* α-cristobalite germanium(IV) oxide, [100], [001] shear strain component = +1.2%: DFT (PBEsol) hole effective mass mh* harmonically averaged over directions 2.706 mₑ, E_strain 0.288 meV atom⁻¹, shearing stress (τ) 0.522 GPa
* Ag4AlGaB2S8 [C2, #5]: DFT (PBEsol) hole effective mass mh* harmonically averaged over directions 0.817 mₑ
* Sr2CdZnO2S2 [P3m1]: SCAN+rVV10 hole effective mass mh* harmonically averaged over directions 0.615 mₑ
* RbIBr2 (rubidium dibromoiodate) [R-3m, #166], +2.4% [0001] uniaxial strain, lateral dimensions fixed: DFT (PBEsol) hole effective mass mh* harmonically averaged over directions 2.020 mₑ, E_strain 1.391 meV atom⁻¹, uniaxial stress (tension positive) 0.344 GPa
* rocksalt strontium monoxide [Fm-3m, #225], +1% isotropic strain within the (110) plane: DFT (PBEsol) hole effective mass mh* harmonically averaged over directions 0.824 mₑ, E_strain 1.968 meV atom⁻¹, avg. in-plane stress (+ = tension) 1.859 GPa
* Ge2C3 [C2/m, #12]: DFT (r2SCAN) hole effective mass mh* harmonically averaged over directions 0.231 mₑ, median ħω of optical transitions 5.624 eV
* Cd2ZnSe2Te [P3m1, #156]: DFT (r2SCAN) hole effective mass mh* harmonically averaged over directions 0.236 mₑ, median ħω of optical transitions 5.129 eV
* Al4Te4BrClI2 [P1, #1]: DFT (LDA) hole effective mass mh* harmonically averaged over directions 0.679 mₑ
* FrK2AgAu2As2 [C2/m, #12]: DFT (PBEsol) hole effective mass mh* harmonically averaged over directions 0.257 mₑ, isotropic shear modulus μ (Hill approximation) 13.07 GPa, Young's modulus E in the Hill approximation 33.54 GPa, median ħω of optical transitions 2.882 eV, νH 0.284
* InSbF6 [C2/m, #12]: r2SCAN+D3(BJ) (remark: doubtful) hole effective mass mh* harmonically averaged over directions 1.295 mₑ
* MgPtO3 [P6322]: TASK hole effective mass mh* harmonically averaged over directions 2.525 mₑ
* AuTlCl4 [C2/m], on the lattice of AuTlBr4: rev-vdW-DF2 (remark: doubtful) hole effective mass mh* harmonically averaged over directions 2.347 mₑ
* C20H17N3O3 [P1, #1], at a pressure of 4 GPa: rVV10 (remark: doubtful: the cell isn't fully relaxed) hole effective mass mh* harmonically averaged over directions 3.660 mₑ
* CClN [I4mm, #107], at a pressure of 1.5 GPa: MS2 (remark: doubtful) hole effective mass mh* harmonically averaged over directions 1.462 mₑ
* PbS (lead monosulfide) [P63mc, #186], -2% isotropic strain within the (0001) plane: GLLB-SC hole effective mass mh* harmonically averaged over directions 0.457 mₑ; vs measured: unstrained PbS (Fm-3m): hole mass 0.1 m_e
* As4Te3S3 [Cm, #8], +1.2% isotropic strain within the (001) plane: r2SCAN+D3(BJ) hole effective mass mh* harmonically averaged over directions 0.766 mₑ, E_strain 1.458 meV atom⁻¹, avg. in-plane stress (+ = tension) 0.784 GPa
* Mg2CdZnO4 [P3m1, #156]: r2SCAN+D4 hole effective mass mh* harmonically averaged over directions 1.132 mₑ
* HP1-SiS2 [P21/c]: r2SCAN+rVV10 hole effective mass mh* harmonically averaged over directions 1.643 mₑ
* ZrPtS4 [P2/m]: GLLB-SC hole effective mass mh* harmonically averaged over directions 0.615 mₑ
* orthorhombic zinc silicon nitride, [001], [100] shear strain component = +3%: DFT (r2SCAN) hole effective mass mh* harmonically averaged over directions 1.216 mₑ, E_strain 2.967 meV atom⁻¹, shearing stress (τ) 3.058 GPa
* BaHfAs2O8 [P-3m1]: DFT (PBEsol) hole effective mass mh* harmonically averaged over directions 1.936 mₑ, isotropic shear modulus μ (Hill approximation) 36.64 GPa, Young's modulus E in the Hill approximation 92.32 GPa, elastic stiffness constant C11 149.3 GPa, elastic stiffness constant C12 73.01 GPa
* Rb3Cl2Br [P-3m1, #164]: WC (remark: doubtful) hole effective mass mh* harmonically averaged over directions 2.421 mₑ
* Cu2InAlO4 [P2/m], -1% biaxial strain in the (100) plane: r2SCAN+D4 hole effective mass mh* harmonically averaged over directions 1.166 mₑ
* CTe2 (carbon ditelluride) [P42/mnm, #136]: optB88-vdW hole effective mass mh* harmonically averaged over directions 0.511 mₑ
* KSnAs [P63mc, #186], +2% (10-10) biaxial strain, out-of-plane dimension fixed: DFT (PBEsol) hole effective mass mh* harmonically averaged over directions 0.329 mₑ, E_strain 4.624 meV atom⁻¹, avg. in-plane stress (+ = tension) 1.167 GPa
* wolframite-type scandium orthotantalate, uniaxial strain ε = +2.4% along [010]: SCAN (remark: doubtful) hole effective mass mh* harmonically averaged over directions 1.816 mₑ
* Al2SSe2 [I41md, #109], uniaxial strain ε = -3.6% along [110]: DFT (PBEsol) hole effective mass mh* harmonically averaged over directions 0.557 mₑ, E_strain 0.826 meV atom⁻¹, uniaxial stress (tension positive) -0.261 GPa
* SrPdSb2O6 [R3, #146]: vdW-DF2 (remark: doubtful) hole effective mass mh* harmonically averaged over directions 5.724 mₑ
* Cs3SO4F [P-43m, #215]: DFT (PBEsol) (remark: doubtful) hole effective mass mh* harmonically averaged over directions 2.564 mₑ
* wurtzite-derived beryllium silicon nitride, +1.5% isotropic strain within the (001) plane: DFT (r2SCAN) hole effective mass mh* harmonically averaged over directions 0.731 mₑ, E_strain 6.572 meV atom⁻¹, avg. in-plane stress (+ = tension) 8.497 GPa
* LaYO2Te [I4mm, #107], -2.4% isotropic strain within the (001) plane: r2SCAN+rVV10 hole effective mass mh* harmonically averaged over directions 0.459 mₑ, E_strain 14.77 meV atom⁻¹, avg. in-plane stress (+ = tension) -4.967 GPa
* CS2 (carbon bisulfide) [Pnma, #62]: rVV10 hole effective mass mh* harmonically averaged over directions 1.504 mₑ